Calculated properties

1. CsCl-type CaHg (#221): HSE12s+SOC theoretical band gap 0.00 eV; vs measured: band gap = 0 eV (B2 (CsCl type), a metal, no gap)
2. U4Te3O4 (#139), +4.5% axial strain in the [001] direction: DFT (r2SCAN) net moment 0.91 μB/atom
3. Zn7Se5Te2 (#160): MACE-MPA-0 (machine-learned potential) energy of formation -0.64 eV/atom
4. Si2S3 (#162): rev-vdW-DF2 density of states within about 0.2 eV of the Fermi level 0.366 states/eV per atom
5. Co2FeB2 (#127): DFT (LDA) density of states within about 0.2 eV of the Fermi level 0.893 states/eV per atom, spin polarisation near the Fermi level -14.53 %, largest spin moment on one atom 1.401 μB, magnetocrystalline anisotropy (positive for an easy axis) -0.004 meV/atom, magnetocrystalline anisotropy per volume (positive for an easy axis) -0.072 MJ/m³, orbital moment of the most magnetic element 0.046 μB
6. LaPtGe2Si (#107): DFT-PBEsol energy of formation -0.84 eV/atom
7. Ca2HfO4 (#139), at 15 GPa: DFT (r2SCAN) volume 12.9 Å³/atom
8. Mg3Cu4Al (I4/mmm): SOGGA energy of formation -0.11 eV/atom
9. WVS4 (#35): rSCAN theoretical band gap 0.00 eV
10. beta1-Cu3Al: SCAN density of states within about 0.2 eV of the Fermi level 0.255 states/eV per atom, mean Fermi velocity 12.24 10⁵ m/s
11. Ag2ZnSnSTe3 (Cm): DFT-PBEsol bulk modulus 50 GPa
12. ordered AuAlS1.5Te0.5 (#5): PBEsol+D3(BJ) mean electron mass 0.23 m_e
13. TiCu3Al8 (#21), at 12 GPa: hybrid DFT (HSE06) theoretical band gap 0.00 eV
14. HfCuGa2 (#63), at 8 GPa: hybrid DFT (HSE06) theoretical band gap 0.00 eV
15. In2Al2N3Sb (#160): DFT-PBEsol energy of formation -0.51 eV/atom
16. TaFePd4 (#65): MACE-MPA-0 (machine-learned potential) elastic Debye temperature 324.0 K